We ran r2SCAN+D3(BJ) on a neutral Nb-on-Te antisite in Nb2Te in P4/nmm (24-atom cell) and found that its average DOS within approximately ±0.4 eV of the Fermi level is 0.632 states/eV per atom.
When a Cd atom occupying a Mo lattice site in Al5Mo in #167 (1/8 substitution) is calculated with r2SCAN meta-GGA, the average DOS within approximately ±0.4 eV of the Fermi level is 0.306 states/eV per atom.